Crystal & Space group & Case & Method & Electron affinity [eV] & lab value \\
\hline
chalcopyrite CuInSe2 & I-42d & (110) surface, 4.1 Å film & revPBE+D3 & 3.80 & CuInSe2 (chalcopyrite, I-42d): electron affinity = 4.6 eV (300 K) \\
BiSbTe3 & - & sheet & LAK & 4.14 & - \\